B1 PbSe, (110) surface plane, film 8.7 angstroms in thickness by DFT (LDA) → E$_{vac}$ − E$_{VBM}$ 4.82 eV
Zn$_4$TeSeO$_2$ (space group P$\bar{4}$2m) by DFT-PBE → θ$_D$^el 265.9 K
fcc Ni, (001) surface plane, film 15.8 angstroms in thickness by MEAM (force field) → γ$_{surf}$ 1.94 J m-2; vs experiment: Ni (Fm-3m): mean surface energy 1.81 J/m² (solid at melting point)
wurtzite SiGe (space group P63mc), neutral Ar interstitial, 36-atom cell, Si-rich by SevenNet-l3i5 (machine-learned potential) → E$_{form}$ 0.93 eV
Laves phase CsBi$_2$, antimony replacing bismuth, 1/16 substitution by DFT-PBE → substitution energy 0.10 eV
TaVO$_5$ (space group P2/m) by revPBE → enthalpy of formation -2.38 eV per atom
ordered Hf$_{0.6}$Zr$_{0.4}$N (space group Immm), neutral nitrogen vacancy defect (site 2 of 3), 30-atom host supercell by rSCAN → DOS within ~0.4 eV of E$_F$ 0.294 states/eV per atom
rutile SnO$_2$, (100) surface plane, film 11.9 angstroms in thickness by DFT (LDA) → E$_{vac}$ − E$_{CBM}$ 6.93 eV; vs experiment: SnO2 (P42/mnm): electron affinity 4.8 eV
bcc Ta, (110) surface plane, film 16.4 angstroms in thickness by DFT-PBEsol (remark: doubtful: it includes the strain energy of another functional's geometry) → γ$_{surf}$ 2.56 J m-2; vs experiment: Ta (bcc, Im-3m): mean surface energy 2.8 J/m²
NbMoS$_4$ (space group Cm), 2D sheet, layer number N = 1 by vdW-DF-C09 → DOS within ~0.2 eV of E$_F$ 0.504 states/eV per atom
B2 ScRu, (110) surface plane, film 9.0 angstroms in thickness by DFT-PBE → work function Φ 3.99 eV
Hf2Ti6CN7 (space group I4/mmm), neutral Hf vacancy, 32-atom cell by DFT (LDA) → DOS within ~0.4 eV of E$_F$ 0.338 states/eV per atom